DFT results

compound  case  functional  remark  result
F⁻-assisted Si–Ge hydrolysis step in the aqueous etching of SiGe (modeled by the SiH2(GeH3)-GeH3 cluster)  microsolvated by 3 additional H2O, c(etchant) = 1 mol/L, direct path without an adduct  ωB97M-V/SMD//B3LYP-D4  this method missed its lab check  ΔG of the reactant complex vs. separated reactants (25 °C) 29.6 kJ/mol; G_rel of the intermediate after bond scission and attachment of a new group to the center (25 °C, reference: separated reactants) 72.6 kJ/mol; TS2 free energy referenced to the free reactants (H-transfer step, T = 25 °C) 88.9 kJ/mol; ΔG of the product complex vs. separated reactants (25 °C) -35.1 kJ/mol
the aqueous cleavage of the B-O bond of [B(OH)F2-OSiH3]⁻ (a cluster model of borosilicate glass) by HF with H3O⁺  3 further explicit waters, etchant at 1 mol/L, its parts already together, dissociative path  ωB97M-V/C-PCM//B3LYP-D4  this method missed its lab check  ΔG of the reactant complex vs. separated reactants (25 °C) -13.1 kJ/mol; Gibbs energy of the first transition state relative to the separated reactants (B-O breaks and 2 H transfers, 25 °C) 19.6 kJ/mol; ΔG(separated reactants → intermediate) for bond cleavage without replacement at 25 °C 13.6 kJ/mol; ΔG of the product complex vs. separated reactants (25 °C) -29.9 kJ/mol
aqueous-phase Si-O bond-breaking reaction between the NH2O⁻ anion and Si(OH)3-OH  3 additional explicit water molecules, 1 M etchant, associative mechanism  r2SCAN-D4/SMD//B3LYP-D4  this method missed its lab check  ΔG of the reactant complex vs. separated reactants (25 °C) -32.7 kJ/mol; Gibbs free energy of the first transition state (Si-O bond formation) relative to the separated reactants at 25 °C 12.3 kJ/mol; G(adduct intermediate) − G(separated reactants) at 25 °C 7.6 kJ/mol; ΔG_TS2 relative to the free reactants (Si-O breaking, T = 25 °C) 40.1 kJ/mol; ΔG of the product complex vs. separated reactants (25 °C) -12.1 kJ/mol
Ge–H bond-breaking reaction between the HF2⁻ anion and the Ge model cluster Ge(GeH3)2(OH)-H with water as solvent  3 additional explicit water molecules, 1 M etchant, associative mechanism  ωB97M-V/SMD//B3LYP-D4  this method missed its lab check  ΔG of the reactant complex vs. separated reactants (25 °C) 23.6 kJ/mol; G(adduct intermediate) − G(separated reactants) at 25 °C 36.3 kJ/mol; free energy of the Ge–H cleavage/H-transfer transition state TS2 at 25 °C relative to the reactants at infinite separation 116.2 kJ/mol; ΔG of the product complex vs. separated reactants (25 °C) -0.3 kJ/mol
the aqueous cleavage of the Ge-Si bond of Ge(OSiH3)3-SiH3 (a cluster model of SiGe under its native oxide) by HF2⁻  3 further explicit waters, etchant at 1 mol/L, associative path  ωB97M-V/SMD//B3LYP-D4  this method missed its lab check  ΔG of the reactant complex vs. separated reactants (25 °C) 25.3 kJ/mol; Gibbs activation energy ΔG‡ of TS1 measured from the separate reactants (2 H transfers with formation of the Ge-F bond, 25 °C) 37.6 kJ/mol; free energy of intermediate 1 (adduct) at 25 °C with respect to the separated reactants 20.4 kJ/mol; G_rel of the second TS (H transfer and Ge–F bond formation, 25 °C, zero at the isolated reactants) 67.8 kJ/mol; ΔG of the second intermediate vs. separated reactants (adduct, 25 °C) 62.7 kJ/mol; Gibbs free energy of TS3 (Ge-Si bond cleavage and H transfer) relative to the separated reactants at 25 °C 164.7 kJ/mol
wet-chemical Si-Si bond oxidation by aqueous peracetic acid in a SiH2(OH)-SiH2F cluster representing silicon  explicit solvation by 3 extra waters, 1 molar etchant, oxidation in more than one elementary step  PBE0-D3(BJ)/SMD//B3LYP-D4  this method missed its lab check  ΔG of the reactant complex vs. separated reactants (25 °C) 11.9 kJ/mol; ΔG (separated reactants → intermediate, bond uncleaved, T = 25 °C) 27.7 kJ/mol; G_rel of TS2 (Si–O formation, Si–Si and O–O scission, 25 °C, zero at isolated reactants) 51.6 kJ/mol; ΔG of the product complex vs. separated reactants (25 °C) -536.3 kJ/mol
Si–Cl bond cleavage by F⁻ in Si(SiH3)3–Cl (a cluster model of halogen-etched silicon) in aqueous solution  6 additional explicit water molecules, 1 M etchant, associative mechanism  ωB97M-V/SMD//B3LYP-D4  this method missed its lab check  ΔG of the reactant complex vs. separated reactants (25 °C) 9.7 kJ/mol; G(adduct intermediate) − G(separated reactants) at 25 °C -27.6 kJ/mol; ΔG of the product complex vs. separated reactants (25 °C) -39.1 kJ/mol
the aqueous oxidation of the Si-B bond of SiH2(OH)-BH3⁻ (a cluster model of boron-doped silicon) by HO2⁻  3 further explicit waters, etchant at 1 mol/L, one-step oxidation  DLPNO-CCSD(T)/CBS//B3LYP-D4 plus ωB97M-V/SMD solvation  this method missed its lab check; continuum solvation is poor at so high a charge  ΔG of the reactant complex vs. separated reactants (25 °C) 17.5 kJ/mol; Gibbs energy of the transition state relative to the separated reactants (Si-O forms, B-O forms, Si-B breaks, O-O breaks and H transfer, 25 °C) 76.1 kJ/mol; ΔG of the product complex vs. separated reactants (25 °C) -481.6 kJ/mol
the aqueous oxidation of the Ge-Si bond of GeH-Si at a corner of a ten-atom cage cut from silicon and capped with H, as on a (111) face, with Si elsewhere (a cluster model of SiGe) by peracetic acid  3 further explicit waters, etchant at 1 mol/L, multistep oxidation  PBE0-D3(BJ)/SMD//B3LYP-D4  this method missed its lab check  ΔG of the reactant complex vs. separated reactants (25 °C) 21.0 kJ/mol; Gibbs activation energy ΔG‡ of TS1 measured from the separate reactants (2 H transfers with formation of the Si-O bond, 25 °C) 90.3 kJ/mol; ΔG (separated reactants → intermediate, bond uncleaved, T = 25 °C) 87.0 kJ/mol; Gibbs energy of the second transition state relative to the separated reactants (Ge-O forms, Ge-Si breaks, O-O breaks and 2 H transfers, 25 °C) 99.9 kJ/mol; ΔG of the product complex vs. separated reactants (25 °C) -360.7 kJ/mol
the aqueous cleavage of the Ge-H bond of GeH3-H by HF  3 further explicit waters, etchant at 1 mol/L, direct path with no adduct  PBE0-D3(BJ)/SMD//B3LYP-D4  this method missed its lab check  ΔG of the reactant complex vs. separated reactants (25 °C) 23.5 kJ/mol; activation free energy ΔG‡ for Ge–H scission with Ge–F bond formation and 4 H transfers at 25 °C (referenced to infinitely separated reactants) 136.0 kJ/mol; ΔG of the product complex vs. separated reactants (25 °C) 27.1 kJ/mol
Si–H bond cleavage in the silicon cluster model SiH(SiH3)2-H by OH⁻ in aqueous solution  2 additional explicit water molecules, 1 M etchant, associative mechanism  DLPNO-CCSD(T)/CBS//B3LYP-D4 plus ωB97M-V/SMD solvation  this method missed its lab check  ΔG of the reactant complex vs. separated reactants (25 °C) 32.7 kJ/mol; Gibbs free energy of the first transition state (Si-O bond formation) relative to the separated reactants at 25 °C 42.3 kJ/mol; free energy of intermediate 1 (adduct) at 25 °C with respect to the separated reactants 27.2 kJ/mol; Gibbs free energy of the second intermediate (bond cleaved, new group on the central atom) relative to the separated reactants at 25 °C 54.4 kJ/mol; ΔG of the product complex vs. separated reactants (25 °C) -63.0 kJ/mol
aqueous cleavage of the Si-O bond of SiH(SiH3)2-OH (a cluster model of silicon) by F⁻  3 additional explicit water molecules, 1 M etchant, associative mechanism  DLPNO-CCSD(T)/CBS//B3LYP-D4 plus ωB97M-V/SMD solvation  this method missed its lab check  ΔG of the reactant complex vs. separated reactants (25 °C) 23.3 kJ/mol; Gibbs free energy of the first transition state (Si-F bond formation) relative to the separated reactants at 25 °C 51.4 kJ/mol; G(adduct intermediate) − G(separated reactants) at 25 °C 40.6 kJ/mol; Gibbs free energy of TS2 (Si–O bond cleavage with 2 H transfers) relative to the separated reactants at 25 °C 92.8 kJ/mol; ΔG of the product complex vs. separated reactants (25 °C) 40.3 kJ/mol
Si–C bond cleavage by HF in the low-k organosilicate cluster model Si(OSiH3)2(OH)-CH3 in aqueous solution  3 additional explicit water molecules, 1 M etchant, associative mechanism  ωB97M-V/C-PCM//B3LYP-D4  this method missed its lab check  ΔG of the reactant complex vs. separated reactants (25 °C) 29.1 kJ/mol; Gibbs activation energy ΔG‡ of TS1 measured from the separate reactants (2 H transfers with formation of the Si-F bond, 25 °C) 83.6 kJ/mol; G(adduct intermediate) − G(separated reactants) at 25 °C 68.8 kJ/mol; free energy of the second transition state (Si–C bond breaking and hydrogen transfer) relative to the isolated reactants at 25 °C 175.9 kJ/mol; ΔG of the product complex vs. separated reactants (25 °C) -80.3 kJ/mol
F⁻-induced Zr–O bond scission in the ZrO2 model cluster Zr(OH)2F-OZr(OH)3 in water  1 M etchant, 3 more waters treated explicitly, bond from the metal to the incoming group forms first  r2SCAN-D4/SMD//B3LYP-D4  this method missed its lab check; includes the metal's uptake of water; the metal may hold too few waters; forms with a further bridge, which can be much lower, were left out  ΔG of the reactant complex vs. separated reactants (25 °C) -43.2 kJ/mol; ΔG at 25 °C from the separated reactants to the first transition state (Zr–F bond formation with hydrogen transfer) -24.1 kJ/mol; ΔG(INT) relative to isolated reactants (bond unbroken, new metal-bound group other than H₂O, T = 25 °C) -110.7 kJ/mol; ΔG_TS2 relative to the free reactants (Zr-O breaking, T = 25 °C) -57.9 kJ/mol; ΔG of the product complex vs. separated reactants (25 °C) -68.6 kJ/mol
hydrolytic Hf–N bond cleavage with H3O⁺ in acidic aqueous solution (oxidised hafnium nitride surface modelled as a Hf(OH)3-NHHf(OH)3 cluster)  explicit solvation by 3 extra waters, 1 molar etchant, hydrolytic mechanism  ωB97M-V/C-PCM//B3LYP-D4  this method missed its lab check; includes the metal's uptake of water; the metal may hold too few waters; forms with a further bridge, which can be much lower, were left out  ΔG of the reactant complex vs. separated reactants (25 °C) -203.0 kJ/mol; ΔG of the product complex vs. separated reactants (25 °C) -273.1 kJ/mol
aqueous Ga–P oxidation reaction between Br2 and the GaCl2(H2O)–PH2 molecular cluster model of GaP  explicit solvation by 3 extra waters, 1 molar etchant, oxidation in more than one elementary step  ωB97M-V/C-PCM//B3LYP-D4  this method missed its lab check; includes the metal's uptake of water; the metal may hold too few waters  ΔG of the reactant complex vs. separated reactants (25 °C) -3.6 kJ/mol; Gibbs energy of the first transition state relative to the separated reactants (P-Br forms and Br-Br breaks, 25 °C) 29.0 kJ/mol; Gibbs energy of the intermediate relative to the separated reactants (with the bond whole and no new group other than water on the metal after the oxidant has split, 25 °C) -149.8 kJ/mol; ΔG of the product complex vs. separated reactants (25 °C) -242.6 kJ/mol
the aqueous oxidation of the Ge-Si bond of Ge(OH)2F-SiH3 (a cluster model of SiGe) by HO2⁻  3 further explicit waters, etchant at 1 mol/L, multistep oxidation  LC-ωPBE-D3(BJ)/SMD//B3LYP-D4  this method missed its lab check  ΔG of the reactant complex vs. separated reactants (25 °C) -8.0 kJ/mol; free energy of intermediate 1 (adduct) at 25 °C with respect to the separated reactants -21.4 kJ/mol; Gibbs energy of the second transition state relative to the separated reactants (Si-O forms and Ge-O breaks, 25 °C) 15.9 kJ/mol; Gibbs energy of the second intermediate relative to the separated reactants (with the bond whole, 25 °C) 5.1 kJ/mol; Gibbs free energy of TS3 (Ge-Si bond cleavage) relative to the separated reactants at 25 °C 15.3 kJ/mol; Gibbs energy of the third intermediate relative to the separated reactants (with the bond broken and nothing in its place, 25 °C) -46.0 kJ/mol
the aqueous cleavage of the Si-Si bond of Si(SiH3)2(OH)-SiH3 (a cluster model of silicon) by OH⁻  3 further explicit waters, etchant at 1 mol/L, associative path  LC-ωPBE-D3(BJ)/SMD//B3LYP-D4  this method missed its lab check  ΔG of the reactant complex vs. separated reactants (25 °C) -11.1 kJ/mol; ΔG at 25 °C from the separated reactants to the first transition state (Si–O bond formation with hydrogen transfer) 39.2 kJ/mol; free energy of intermediate 1 (adduct) at 25 °C with respect to the separated reactants 24.0 kJ/mol; G(TS2) − G(separated reactants) for the Si–Si bond-breaking step at 25 °C 48.6 kJ/mol; Gibbs free energy of the second intermediate (bond cleaved, new group on the central atom) relative to the separated reactants at 25 °C 24.7 kJ/mol; ΔG‡ for H transfer via TS3 measured from the separated reactants at 25 °C 22.4 kJ/mol
the aqueous cleavage of the Si-F bond of SiH3-F by OH⁻  3 further explicit waters, etchant at 1 mol/L, associative path  PBE0-D3(BJ)/SMD//B3LYP-D4  this method missed its lab check  ΔG of the reactant complex vs. separated reactants (25 °C) 31.4 kJ/mol; G(adduct intermediate) − G(separated reactants) at 25 °C -19.3 kJ/mol; ΔG_TS2 relative to the free reactants (Si-F breaking, T = 25 °C) -5.4 kJ/mol; ΔG of the product complex vs. separated reactants (25 °C) -33.2 kJ/mol
the aqueous cleavage of the Si-C bond of Si(NH2)3-CH2SiH3 (a cluster model of SiCN) by OH⁻  3 further explicit waters, etchant at 1 mol/L, associative path  ωB97M-V/C-PCM//B3LYP-D4  this method missed its lab check  ΔG of the reactant complex vs. separated reactants (25 °C) 36.1 kJ/mol; Gibbs free energy of the first transition state (Si-O bond formation) relative to the separated reactants at 25 °C 66.0 kJ/mol; G(adduct intermediate) − G(separated reactants) at 25 °C 57.0 kJ/mol; free energy of the second transition state (Si–C bond breaking and hydrogen transfer) relative to the isolated reactants at 25 °C 106.5 kJ/mol; ΔG of the product complex vs. separated reactants (25 °C) -74.7 kJ/mol
aqueous cleavage of the Si-H bond of Si(OSiH3)(SiH3)(OH)-H (a cluster model of silicon with oxygen) by HF2⁻  3 additional explicit water molecules, 1 M etchant, associative mechanism  ωB97M-V/C-PCM//B3LYP-D4  this method missed its lab check  ΔG of the reactant complex vs. separated reactants (25 °C) 23.7 kJ/mol; Gibbs free energy of the first transition state (Si-F bond formation) relative to the separated reactants at 25 °C 40.6 kJ/mol; G(adduct intermediate) − G(separated reactants) at 25 °C 30.2 kJ/mol; free energy of the Si–H cleavage/H-transfer transition state TS2 at 25 °C relative to the reactants at infinite separation 44.9 kJ/mol; ΔG of the product complex vs. separated reactants (25 °C) -80.3 kJ/mol
aqueous cleavage of the Si-O bond of Si(OSiH3)2(SiH3)-OSiH3 (a cluster model of silicon's native oxide) by F⁻  3 additional explicit water molecules, 1 M etchant, associative mechanism  ωB97M-V/SMD//B3LYP-D4  this method missed its lab check  ΔG of the reactant complex vs. separated reactants (25 °C) 43.4 kJ/mol; G(adduct intermediate) − G(separated reactants) at 25 °C 28.2 kJ/mol; ΔG_TS2 relative to the free reactants (Si-O breaking, T = 25 °C) 68.5 kJ/mol; ΔG of the product complex vs. separated reactants (25 °C) 36.8 kJ/mol
aqueous cleavage of the Si-Si bond of SiH2-SiH2 in the ring SiH2(SiH2)4 (a cluster model of amorphous silicon) by F⁻  3 additional explicit water molecules, 1 M etchant, associative mechanism  ωB97M-V/SMD//B3LYP-D4  this method missed its lab check  ΔG of the reactant complex vs. separated reactants (25 °C) 15.1 kJ/mol; Gibbs free energy of the first transition state (Si-F bond formation) relative to the separated reactants at 25 °C 55.0 kJ/mol; free energy of intermediate 1 (adduct) at 25 °C with respect to the separated reactants 46.3 kJ/mol; Gibbs free energy of the second intermediate (bond cleaved, new group on the central atom) relative to the separated reactants at 25 °C 69.8 kJ/mol; G_rel of intermediate 3 (bond cleaved, new substituent on the central atom, 25 °C, zero at isolated reactants) 67.0 kJ/mol; ΔG‡ of TS4 (H transfer) measured from the separated reactants at 25 °C 80.6 kJ/mol
aqueous cleavage of the Si-F bond of Si(OH)3-F by water (helped by F⁻)  3 additional explicit water molecules, 1 M etchant, associative mechanism  r2SCAN-D4/SMD//B3LYP-D4  this method missed its lab check  ΔG of the reactant complex vs. separated reactants (25 °C) -8.5 kJ/mol; Gibbs free energy of the first transition state (Si-O bond formation) relative to the separated reactants at 25 °C 27.1 kJ/mol; free energy of intermediate 1 (adduct) at 25 °C with respect to the separated reactants 22.6 kJ/mol; ΔG of the second intermediate vs. separated reactants (adduct, 25 °C) 29.0 kJ/mol; Gibbs free energy of TS3 (Si-F bond cleavage and H transfer) relative to the separated reactants at 25 °C 45.2 kJ/mol; ΔG of the product complex vs. separated reactants (25 °C) 5.8 kJ/mol
aqueous-phase Si–N bond rupture by HF at a corner SiH-NH linkage (silicon nitride modelled as a Si4(NH)6 cage with H on its other corners)  3 additional explicit water molecules, 1 M etchant, associative mechanism  ωB97M-V/C-PCM//B3LYP-D4  this method missed its lab check  ΔG of the reactant complex vs. separated reactants (25 °C) 21.3 kJ/mol; Gibbs free energy of the first transition state (Si-F bond formation) relative to the separated reactants at 25 °C 29.0 kJ/mol; G(adduct intermediate) − G(separated reactants) at 25 °C -42.5 kJ/mol; ΔG of the product complex vs. separated reactants (25 °C) -113.1 kJ/mol
the aqueous cleavage of the Ge-O bond of Ge(OH)F2-OGe(OH)3 (a cluster model of GeO2) by OH⁻  3 further explicit waters, etchant at 1 mol/L, associative path  ωB97M-V/SMD//B3LYP-D4  this method missed its lab check  ΔG of the reactant complex vs. separated reactants (25 °C) -41.5 kJ/mol; free energy of intermediate 1 (adduct) at 25 °C with respect to the separated reactants -18.6 kJ/mol; ΔG of the second intermediate vs. separated reactants (adduct, 25 °C) -32.6 kJ/mol; ΔG(INT3, adduct) vs. separated reactants at 25 °C -107.8 kJ/mol; Gibbs free energy of TS4 (Ge–O bond formation) relative to the separated reactants at 25 °C -69.1 kJ/mol; ΔG(INT4) vs. separated reactants (adduct, 25 °C) -80.6 kJ/mol
the aqueous cleavage of the Hf-O bond of Hf(OH)3-OTi(OH)3 (a cluster model of doped or mixed HfO2) by acid hydrolysis with H3O⁺  3 further explicit waters, etchant at 1 mol/L, hydrolysis  ωB97M-V/C-PCM//B3LYP-D4  this method missed its lab check; includes the metal's uptake of water; the metal may hold too few waters; forms with a further bridge, which can be much lower, were left out  ΔG of the reactant complex vs. separated reactants (25 °C) -98.9 kJ/mol; ΔG‡ (Hf–O cleavage, 25 °C, vs. separated reactants) 2.5 kJ/mol; ΔG of the product complex vs. separated reactants (25 °C) -71.5 kJ/mol
Ge-O bond breaking by H2O in the water-solvated GeCl2(OH)-OGeH3 cluster model of GeO2  associative pathway in pure water, 3 extra explicit H2O  r2SCAN-D4/SMD//B3LYP-D4  this method missed its lab check  ΔG of the reactant complex vs. separated reactants (25 °C) 11.1 kJ/mol; Gibbs free energy of the first transition state (Ge-O bond formation) relative to the separated reactants at 25 °C 27.7 kJ/mol; free energy of intermediate 1 (adduct) at 25 °C with respect to the separated reactants 8.2 kJ/mol; TS2 free energy referenced to the free reactants (H-transfer step, T = 25 °C) 12.6 kJ/mol; ΔG of the second intermediate vs. separated reactants (adduct, 25 °C) 14.2 kJ/mol; ΔG(INT3, adduct) vs. separated reactants at 25 °C 12.4 kJ/mol
attack by two HF(aq) on the SiN_x model cluster Si(OH)3-N(SiH3)2 with rupture of the Si–N bond  explicit solvation by 3 extra waters, 1 molar etchant in preassociated form, associative channel  ωB97M-V/SMD//B3LYP-D4  this method missed its lab check  ΔG of the reactant complex vs. separated reactants (25 °C) 30.1 kJ/mol; Gibbs free energy of the first transition state (Si-F bond formation) relative to the separated reactants at 25 °C 62.8 kJ/mol; free energy of intermediate 1 (adduct) at 25 °C with respect to the separated reactants 38.7 kJ/mol; ΔG of the second intermediate vs. separated reactants (adduct, 25 °C) 23.7 kJ/mol; ΔG‡ for H transfer via TS3 measured from the separated reactants at 25 °C 53.2 kJ/mol; ΔG(INT3, adduct) vs. separated reactants at 25 °C 39.6 kJ/mol
aqueous cleavage of the Si-C bond of Si(OH)3-CH2NH2 (a cluster model of a low-k film, as made or after a plasma) by F⁻  3 additional explicit water molecules, 1 M etchant, associative mechanism  r2SCAN-D4/SMD//B3LYP-D4  this method missed its lab check  ΔG of the reactant complex vs. separated reactants (25 °C) -2.5 kJ/mol; Gibbs free energy of the first transition state (Si-F bond formation) relative to the separated reactants at 25 °C 55.4 kJ/mol; G(adduct intermediate) − G(separated reactants) at 25 °C 38.7 kJ/mol; free energy of the second transition state (Si–C bond breaking and hydrogen transfer) relative to the isolated reactants at 25 °C 100.8 kJ/mol; ΔG of the product complex vs. separated reactants (25 °C) -97.5 kJ/mol
Si–N bond cleavage by HF together with H3O⁺ in the silicon nitride cluster model Si(NH2)2(OH)-NH2 in aqueous solution  explicit solvation by 3 extra waters, 1 molar etchant in preassociated form, associative channel  r2SCAN-D4/SMD//B3LYP-D4  this method missed its lab check  ΔG of the reactant complex vs. separated reactants (25 °C) -40.3 kJ/mol; Gibbs free energy of the first transition state (Si-F bond formation) relative to the separated reactants at 25 °C -25.7 kJ/mol; G(adduct intermediate) − G(separated reactants) at 25 °C -127.5 kJ/mol; ΔG_TS2 relative to the free reactants (Si-N breaking, T = 25 °C) -76.6 kJ/mol; ΔG of the product complex vs. separated reactants (25 °C) -183.6 kJ/mol
aqueous cleavage of the Si-As bond of Si(OH)3-AsH2 (a cluster model of arsenic-doped silicon) by F⁻  3 additional explicit water molecules, 1 M etchant, associative mechanism  ωB97M-V/SMD//B3LYP-D4  this method missed its lab check  ΔG of the reactant complex vs. separated reactants (25 °C) 14.7 kJ/mol; Gibbs free energy of the first transition state (Si-F bond formation) relative to the separated reactants at 25 °C 38.8 kJ/mol; free energy of intermediate 1 (adduct) at 25 °C with respect to the separated reactants 30.3 kJ/mol; Gibbs free energy of the second intermediate (bond cleaved, new group on the central atom) relative to the separated reactants at 25 °C -3.5 kJ/mol; ΔG‡ for H transfer via TS3 measured from the separated reactants at 25 °C 13.2 kJ/mol; ΔG of the product complex vs. separated reactants (25 °C) -51.3 kJ/mol